Simulation summary

We ran ωB97M-V//ωB97X-D3(BJ) on gas-phase dissociative attachment (e + SiCl3(NiPr2) → NiPr2 + SiCl3⁻) (remark: not checked against measurements) and found that its thermochemical threshold at 0 K is 1.16 eV.
We ran B2GP-PLYP-D3(BJ)//ωB97X-D3(BJ) on dissociative ionization of gaseous TiCl2(NH2) by electron impact to give TiCl2 + NH2⁺ + 2 e⁻ (remark: not checked against measurements) and found that its thermochemical threshold at 0 K is 14.93 eV.
When gas-phase negative ion formation via e⁻ + (CF3)2CO → CF3C(O)CF2 + F⁻ (parent molecule: hexafluoroacetone) is calculated with CCSD(T)//ωB97X-D3(BJ) (remark: not checked against measurements), the thermochemical threshold at 0 K is 1.50 eV.
We ran ωB97M-V//ωB97X-D3(BJ) on gas-phase negative ion formation via e⁻ + WO2I2 → WOI2 + O⁻ (remark: not checked against measurements; unsure, as CCSD(T) disagrees) and found that its thermochemical threshold at 0 K is 5.28 eV.
When gas-phase Br⁺ formation via e⁻ + ScBr → Sc + Br⁺ + 2e⁻ is calculated with CCSD(T)//ωB97X-D3(BJ) (remark: not checked against measurements; includes a large, rough spin-orbit shift; a ground state's spin is unsure), the thermochemical threshold at 0 K is 15.37 eV.
When the gas-phase ion-pair formation e⁻ + GaMe3 → GaMe2⁺ + CH3⁻ + e⁻ is calculated with ωB97M-V//ωB97X-D3(BJ) (remark: not checked against measurements), the thermochemical threshold at 0 K is 9.06 eV.
When the gas-phase dissociative ionization e⁻ + TaBr → Ta + Br⁺ + 2 e⁻ is calculated with PBE0-D3(BJ)//ωB97X-D3(BJ) (remark: not checked against measurements; includes a large, rough spin-orbit shift; a ground state's spin is unsure; an atom's spin-orbit lowering may be too small), the thermochemical threshold at 0 K is 15.39 eV.
When the gas-phase dissociative ionization e⁻ + SiMe2(NHtBu) → SiMe(NHtBu)⁺ + CH3 + 2 e⁻ is calculated with B2GP-PLYP-D3(BJ)//ωB97X-D3(BJ) (remark: not checked against measurements), the thermochemical threshold at 0 K is 9.37 eV.
When the gas-phase ion-pair formation e⁻ + AsH2Me → AsH2⁻ + CH3⁺ + e⁻ is calculated with B2GP-PLYP-D3(BJ)//ωB97X-D3(BJ) (remark: not checked against measurements), the thermochemical threshold at 0 K is 11.23 eV.
When the gas-phase ion-pair formation e⁻ + CH2FCH=CH2 → allyl⁺ + F⁻ + e⁻ (parent molecule: 3-fluoropropene, allyl: allyl radical) is calculated with B2GP-PLYP-D3(BJ)//ωB97X-D3(BJ) (remark: not checked against measurements), the thermochemical threshold at 0 K is 8.71 eV.
We ran CCSD(T)//ωB97X-D3(BJ) on the gas-phase dissociative electron attachment e⁻ + NHEt → NEt⁻ + H (parent molecule: ethylaminyl radical) (remark: not checked against measurements; spin-contaminated) and found that its thermochemical threshold at 0 K is 3.42 eV.
We ran ωB97M-V//ωB97X-D3(BJ) on the gas-phase dissociative electron attachment e⁻ + CrO2H(OiPr) → CrO2H + OiPr⁻ (remark: not checked against measurements; the double hybrid and the other functionals disagree) and found that its thermochemical threshold at 0 K is 1.79 eV.
When the gas-phase dissociative electron attachment e⁻ + MoCpMe → MoCp + CH3⁻ is calculated with r²SCAN-D4//ωB97X-D3(BJ) (remark: not checked against measurements), the thermochemical threshold at 0 K is 2.95 eV.
We ran PBE0-D3(BJ)//ωB97X-D3(BJ) on the gas-phase dissociative electron attachment e⁻ + Ta(OEt)5 → Ta(OEt)4⁻ + OEt (remark: not checked against measurements; a structure keeps a stray imaginary mode) and found that its thermochemical threshold at 0 K is 3.70 eV.
When dissociative ionization of gaseous Co(SiH3)(CO)2 by electron impact to give Co(SiH3)(CO) + CO⁺ + 2 e⁻ is calculated with PBE0-D3(BJ)//ωB97X-D3(BJ) (remark: not checked against measurements; a ground state's spin is unsure), the thermochemical threshold at 0 K is 14.98 eV.
We ran r²SCAN-D4//ωB97X-D3(BJ) on the gas-phase dissociative electron attachment e⁻ + GeCl2(OtBu) → GeCl(OtBu) + Cl⁻ (remark: not checked against measurements) and found that its thermochemical threshold at 0 K is -1.46 eV.